First-principles data

| formula | space group | case | method | remark | energy relative to the Pmm2 structure [meV/atom] |
|---|---|---|---|---|---|
| Ta2O5 | Pbam | - | PBEsol | doubtful: it includes the strain energy of another functional's geometry | 63.88 |
| ordered PbS0.25Se0.75 | P4/mmm | - | rev-vdW-DF2 | - | 0.06 |
| Pb2ZrSnO6 | R3m | - | MACE-MPA-0 (machine-learned potential) | - | -20.81 |
| wurtzite Si0.5Ge0.5 | P63mc | - | PBE+SOC | - | 17.14 |
| TiMo | Cmmm | - | r²SCAN+rVV10 | doubtful: it includes the strain energy of another functional's geometry | 5.93 |
| B2 CoFe | Pm-3m | - | EAM (force field) | - | 5.19 |
| ordered PbZr0.5Ti0.5O3 | Pmm2 | starting from the Pm structure | PW91 | doubtful: it includes the strain energy of another functional's geometry | -0.18 |
| Sr2ZrTiO6 | I4/m | - | MACE-MPA-0 (machine-learned potential) | - | -20.81 |